First-principles data

[AFQMC on cohesion (against r²SCAN)] MgScZrN₃ (space group R3m): cohesive energy correction ΔE_coh from AFQMC = 0.04 eV/atom
[AFQMC on cohesion (against r²SCAN)] Y₄N₂Se₂S (space group C2/m): cohesive energy correction ΔE_coh from AFQMC = 0.13 eV/atom
[AFQMC on cohesion (against r²SCAN)] Zr₃N₄ (space group Fd3̄m): cohesive energy correction ΔE_coh from AFQMC = 0.21 eV/atom
[AFQMC on cohesion (against r²SCAN)] Ag₃Cl₂F (space group I4/mmm): cohesive energy correction ΔE_coh from AFQMC = 0.03 eV/atom
[AFQMC on cohesion (against r²SCAN)] SrGe2Si2O7 (space group R-3): cohesive energy correction ΔE_coh from AFQMC = 0.00 eV/atom
[AFQMC on cohesion (against r²SCAN)] BeCN₂ (space group Pnma): cohesive energy correction ΔE_coh from AFQMC = -0.10 eV/atom
[AFQMC on cohesion (against r²SCAN+rVV10)] beta-SnSe (space group Cmcm): cohesive energy correction ΔE_coh from AFQMC = -0.05 eV/atom
[AFQMC on cohesion (against r²SCAN)] MgSc2O4 (space group Fd-3m): cohesive energy correction ΔE_coh from AFQMC = -0.04 eV/atom
[AFQMC on cohesion (against r²SCAN)] CuBSeS (space group Cc): cohesive energy correction ΔE_coh from AFQMC = -0.01 eV/atom
[AFQMC on cohesion (against r²SCAN)] monoclinic BaBiO₃ (space group C2/m): cohesive energy correction ΔE_coh from AFQMC = 0.01 eV/atom
[AFQMC on cohesion (against r²SCAN+rVV10)] β-AgBiSe₂: cohesive energy correction ΔE_coh from AFQMC = -0.13 eV/atom
[AFQMC on cohesion (against r²SCAN+rVV10)] NaLiS (space group P6̄2m): cohesive energy correction ΔE_coh from AFQMC = 0.00 eV/atom
[AFQMC on cohesion (against r²SCAN)] Ra₂CaMoO₆ (space group Fm3̄m): cohesive energy correction ΔE_coh from AFQMC = 0.00 eV/atom
[AFQMC on cohesion (against r²SCAN)] Li₃MgBe₂P₃ (space group I4mm): cohesive energy correction ΔE_coh from AFQMC = 0.00 eV/atom
[AFQMC on cohesion (against r²SCAN)] wurtzite ZnO (space group P6₃mc): cohesive energy correction ΔE_coh from AFQMC = 0.01 eV/atom
[AFQMC on cohesion (against r²SCAN+rVV10)] Zr(HPO4)F2 (space group P2): cohesive energy correction ΔE_coh from AFQMC = -0.08 eV/atom